Calculated properties

formula & symmetry & case & method & remark & result \\
\hline
gaseous HfBr(NMe2) & - & name: bromo(dimethylamido)hafnium & B2GP-PLYP-D3(BJ)//ωB97X-D3(BJ) & not checked against measurements & vertical detachment energy (VDE) of the anion 0.84 eV \\
Ta3Sn & Pm-3n & r2SCAN structure & HSE06 & - & ρ₀ × λ, isotropic constant electron mean free path 12.2 ×10⁻¹⁶ Ω m² \\
NH2- and NH-covered beta-phase Si3N4(0001) (6.0 and 6.0 per nm², respectively) & - & F atom (in ClF, which has no bond to the surface; bonded to Cl; accepting an H bond from N) of reacted ClF3 (split into ClF2 (with no bond to the surface) and F (on N)), coverage 0.67 per nm² & HSE06 ΔSCF on r2SCAN+rVV10 geometries & its lab check passed, but had no case like this; other products may be lower; less sure, as electrons probably drifted into a level that the hole pulls down & F 1s binding energy (referenced to the vacuum level of the adsorbate-free surface, calibrated to one measured line) 688.40 eV \\
N2H4 adsorbate on the mixed molybdenum/nitrogen termination of beta-Mo2N(001) & - & - & detailed balance with unit sticking on RPBE//rev-vdW-DF2 & the same calculation in rev-vdW-DF2 missed its lab check on binding energies & log10(kd/s⁻¹) for desorption at 200 °C 9.2; log10(kd/s⁻¹) for desorption at 300 °C 10.6; log10(kd/s⁻¹) for desorption at 400 °C 11.6 \\
reduced-density amorphous InGaZnO4 (ρ = 4.75 g cm⁻³) & - & Zn atom (with a share of the trapped electrons; neighbours O at 1.93, 2.00 and 2.00 Å; nearest metal In at 2.49 Å; 2.43 Å from the defect) at interstitial H (charge -1; as a hydroxyl; nearest metals Zn at 2.4 Å, In at 2.7 Å, In at 2.8 Å, Zn at 2.9 Å and In at 2.9 Å) & LAK on r2SCAN geometries & such values missed their lab check; a learned potential made the glass; metals trap two of the electrons, and in HSE06 such forms are almost never as stable as charge +1; includes a lasting rearrangement of the glass & ⁶⁷Zn quadrupole coupling constant (C_Q) -17.0 MHz; EFG asymmetry parameter η 0.39 \\
an O vacancy near the interface of amorphous Al2O3 on amorphous InGa3Zn2O8 & - & 0.8 Å into the amorphous InGa3Zn2O8 from interface 2, total charge +1, reaction: H in the O vacancy → the vacancy + H on a nearby anion & HSE06 & one path at one site in one model; not checked against measurements & energy barrier from the initial state to the transition state 1.92 eV; activation energy for the reverse reaction, Ea,r 0.95 eV; energy of reaction (final minus initial state) 0.97 eV \\
amorphous SiO2 with 4.1 OH per nm² & - & reaction O-H* + RuO4 → O-RuO3(OH)* at a full inhibitor layer of CF3COOH (bound by CF3COOH + OH* → C2O2F3* + H2O; 3.4 per nm²), 1.45 nm² cell, gas at 10 Pa & transition-state theory on HSE06-D3(BJ)//r2SCAN+rVV10 & not checked against measurements; one patch of a glass that a learned potential made; the product can fall back, so it assumes a further step that takes 1 s; the slab has a lower form; with estimated vibrations & log₁₀ of the net reaction rate per surface site (s⁻¹) at 150 °C, side reactions ignored -32.4; log₁₀ of the net reaction rate per surface site (s⁻¹) at 250 °C, side reactions ignored -28.6; log₁₀ of the net reaction rate per surface site (s⁻¹) at 350 °C, side reactions ignored -25.9 \\
diamond cubic Si & Fd-3m & S on Si's site next to interstitial H, charge +1, C3v symmetry & PBEsol at r2SCAN's lattice & - & H–Si bond length at the defect (64-site supercell, single k-point) 1.555 angstrom; average S–Si bond length (3 bonds of the defect S, 64-site supercell, single k-point) 2.331 angstrom \\
O vacancy in the vicinity of the a-InGaZnO4/a-HfO2 interface & - & 5.7 Å into the amorphous HfO2 from interface 1, at a site bonded to 3 Hf & HSE06 & one site in one model & net spin magnetic moment in charge state +2 0.00 μ_B; shortest Hf-Hf distance across the vacancy in charge state +2 3.83 angstrom \\
amorphous In-Ga-Zn oxide (In:Ga:Zn = 2:1:3) & - & O atom (of a hydroxyl; neighbours Zn at 2.07 Å (which has 5 O), In at 2.23 Å (6 O), In at 2.30 Å (6 O); H at 0.986 Å; 0.99 Å from the defect) at interstitial H (charge +1; as a hydroxyl; nearest metals In at 2.3 Å, Zn at 2.5 Å, In at 2.6 Å, Zn at 3.0 Å and In at 3.1 Å) & r2SCAN ΔSCF & a learned potential made the glass; without the cell's charged background, about 0.2 eV higher per unit of positive charge & O 1s core-level binding energy shift relative to the O average in the defect-free film 1.03 eV \\
two-atom system of uncharged Sc and Pb in free space & - & lowest electronic state found, head-on collision, by centre-of-mass energy & scalar-relativistic CCSD(T) & not checked against measurements & classical turning point at 300 eV 0.895 angstrom; classical turning point at 1000 eV 0.650 angstrom; classical turning point at 3000 eV 0.4593 angstrom \\
isolated Cu adatom on Cu(100) with 0.25 ML N & - & - & PBEsol & the same calculation in r2SCAN+rVV10 missed its lab check on metal adatoms; the added element's arrangement is assumed & adsorption energy referenced to the isolated gas-phase atom (negative if bound) -3.058 eV \\
amorphous In-Ga-Zn oxide (In:Ga:Zn = 2:1:1) & - & In atom (bonded to 5 O; to 4 O without the defect; 3.26 Å from the defect) at an O vacancy holding one H (charge -1; as H on metal; the missing O was bonded to 3 In and 1 Zn; nearest metals In at 2.0 Å, In at 2.1 Å, Zn at 2.3 Å, In at 2.5 Å and Zn at 3.3 Å) & LAK on r2SCAN geometries & such values missed their lab check, which had only other elements; a learned potential made the glass; it may ionize in a larger cell; metals trap two of the electrons, and in HSE06 such forms are almost never as stable as charge +1; includes a lasting rearrangement of the glass & indium-115 quadrupolar coupling C_Q -165 MHz \\
the reaction SiH3Cl* → SiH3* + Cl* on Si-terminated C54-TiSi2(111) precovered with 10.3 Cl per nm² & - & 1.36 nm² cell & RPBE//rev-vdW-DF2 & the surface itself rearranges; the layer rearranges into a lower form than its reference; the layer has a lower arrangement that the search missed; the barrier may be too high, as the path starts above the reactants' lowest state; counts from the reactant's rearranged layer; the top may be too high, as its layer is in a higher form than the reactant's; may include a further rebuilding of the surface; the reactant is unbound in this method, so this means little & energy barrier for the surface reaction from the adsorbed initial state 3.22 eV \\
Ir(CO)2 adsorbed on Si-terminated IrSi(011) (axes b < a < c) & - & - & rev-vdW-DF2 & this method missed its lab check & ΔE_form (ref. Ir(s), CH4(g), H2O(g), H2(g)) 2.20 eV \\
H-terminated Si(110) except at the reaction site & - & reaction SiH2Cl2(g) → SiHCl2* + H* (dissociative adsorption) at two bonded surface atoms (bare Ge and bare Ge), 1.25 nm² cell & r2SCAN+rVV10 & - & ZPE contribution to the surface reaction barrier Ea, referenced to the adsorbed reactant -0.02 eV; ΔE_ZPE of the TS with respect to the separated reactants -0.02 eV; ZPE correction to the adsorption energy of the unreacted adsorbed state 0.00 eV; ZPE contribution to the overall reaction energy, from the separated reactants to the product 0.02 eV \\